Calculated properties

regular Si-Si bond + Cl near the SiO2/Si(001) interface (model 3), 1.6 Å from interface 1 on the Si side
functional: HISS
remark: one site in one model; shallow levels aren't counted; the passivant doesn't stay bonded at the defect; the defect moves or rebonds away from this site; its depth differs with its charge
stable charge with the Fermi level at the VBM of Si: 1 e
stable charge with the Fermi level at the CBM of Si: -1 e

silicon monovacancy near the interface of Si3N4 with the (111) face of silicon, Si side of interface 1, 4.6 Å in, site bound to 4 Si
functional: TASK
remark: one site in one model; shallow levels aren't counted; a nearby site is lower; a lower state of another sort isn't counted
stable charge with the Fermi level at the VBM of Si: 0.00 e
stable charge with the Fermi level at the CBM of Si: -1 e

As atom on the Si dangling-bond site, back-bonded to two Si and one O, near the HfO2/Si(001) interface, 0.5 Å deep in Si, interface 1, top HfO2/Si(001) interface
functional: HSE06
remark: one site in one model; shallow levels aren't counted
stable charge with the Fermi level at the VBM of Si: 0.00 e
stable charge with the Fermi level at the CBM of Si: -2 e

an N vacancy near the interface of Si2N2O on Si(001), 4.3 Å into the amorphous Si2N2O from interface 1, at a site bonded to 3 Si
functional: TASK
remark: one site in one model; shallow levels aren't counted
stable charge with the Fermi level at the VBM of Si: 1 e
stable charge with the Fermi level at the CBM of Si: -1 e